| formula | space group | functional | result | experiment |
|---|---|---|---|---|
| CsMn2Sb2 | I4/mmm, No. 139 | DFT-PBE | theoretical density 5.28 g/cm3; energy above the lowest-energy combination of other phases 100 meV per atom; cohesive energy of the solid 2.89 eV per atom; electronic DOS g(E_F) 0.49 per eV per atom | - |
| VMnOsSi | F-43m, No. 216 | DFT-r2SCAN | theoretical density 11.08 g/cm3; energy above the lowest-energy combination of other phases -22 meV per atom; cohesive energy of the solid 5.62 eV per atom; electronic DOS g(E_F) 0.22 per eV per atom | - |
| diaspore (aluminium oxide hydroxide) | Pnma, No. 62 | DFT-r2SCAN | theoretical density 3.40 g/cm3; energy above the lowest-energy combination of other phases -22 meV per atom | density = 3.44 g/cm³ (diaspore, printed as specific gravity) |
| Cs4RhSbCl12 | P4/mmm, No. 123 | r2SCAN+rVV10 | theoretical density 3.72 g/cm3; energy above the lowest-energy combination of other phases -29 meV per atom; cohesive energy of the solid 3.19 eV per atom | - |
| LiBeSb | P6_3mc, No. 186 | DFT-PBE | theoretical density 4.50 g/cm3; energy above the lowest-energy combination of other phases 38 meV per atom; cohesive energy of the solid 2.93 eV per atom | - |
| Lu3Pt5Be2Al4 | Immm, No. 71 | DFT-r2SCAN | theoretical density 11.94 g/cm3; energy above the lowest-energy combination of other phases 35 meV per atom; cohesive energy of the solid 5.61 eV per atom; electronic DOS g(E_F) 0.34 per eV per atom | - |
| CaAg2F8 | I422, No. 97 | DFT-r2SCAN | theoretical density 4.24 g/cm3; energy above the lowest-energy combination of other phases 6 meV per atom; cohesive energy of the solid 3.39 eV per atom | - |
| BaBiTeS2 | P21/m | r2SCAN+rVV10 | theoretical density 6.02 g/cm3; energy above the lowest-energy combination of other phases 39 meV per atom; cohesive energy of the solid 3.85 eV per atom; electronic DOS g(E_F) 0.19 per eV per atom | - |
| CaIn2P2 | P6_3/mmc, No. 194 | DFT-PBE | theoretical density 4.35 g/cm3; energy above the lowest-energy combination of other phases -47 meV per atom; cohesive energy of the solid 3.32 eV per atom | - |
| BaSrBiFeO6 | F-43m | r2SCAN+U | theoretical density 7.08 g/cm3 | - |
| TiAuSn | F-43m, No. 216 | DFT-PBE | theoretical density 9.28 g/cm3; energy above the lowest-energy combination of other phases 142 meV per atom; cohesive energy of the solid 4.05 eV per atom; electronic DOS g(E_F) 1.99 per eV per atom | - |
| MnCuH2 | P4/mmm, No. 123 | DFT-r2SCAN | theoretical density 6.29 g/cm3; cohesive energy of the solid 2.82 eV per atom; electronic DOS g(E_F) 0.202 per eV per atom | - |